HSE06 gives Gd3InO6 [Ia-3] a computed VBM–CBM gap of 3.64 eV.